Task: estimate the r2SCAN with spin–orbit coupling result for alpha-tin(II) sulfide (remark: The undoped crystal's own electrons and holes change the coefficient by 10 μV/K or more up to 10¹⁸ per cm³ at 600 K and up to 10¹⁹ at 900 K, and the second set's often at heavier doping and lower temperature too. Those values hang on the gap, and on giving electrons and holes the same relaxation time. r2SCAN usually makes a gap too narrow. HSE06 gives these bands a gap of 0.66 eV).
Answer: undoped conductivity σ along lattice vector a divided by scattering time τ at room temperature 0.00020 ×10¹⁸ per Ω m s, undoped conductivity σ along lattice vector a divided by scattering time τ at 600 K 0.050 ×10¹⁸ per Ω m s, undoped conductivity σ along lattice vector a divided by scattering time τ at 900 K 0.41 ×10¹⁸ per Ω m s, b-axis electrical conductivity per relaxation time σ/τ of the undoped material at room temperature 0.00024 ×10¹⁸ per Ω m s, b-axis electrical conductivity per relaxation time σ/τ of the undoped material at 600 K 0.059 ×10¹⁸ per Ω m s and b-axis electrical conductivity per relaxation time σ/τ of the undoped material at 900 K 0.47 ×10¹⁸ per Ω m s

Task: estimate the HSE06 with spin–orbit coupling result for As₂Se₂S (No. 166).
Answer: undoped conductivity σ along lattice vector a divided by scattering time τ at 600 K 0.0025 ×10¹⁸ per Ω m s, undoped conductivity σ along lattice vector a divided by scattering time τ at 900 K 0.078 ×10¹⁸ per Ω m s, intrinsic electrical conductivity in the c direction divided by the relaxation time at 600 K 0.00096 ×10¹⁸ per Ω m s and intrinsic electrical conductivity in the c direction divided by the relaxation time at 900 K 0.029 ×10¹⁸ per Ω m s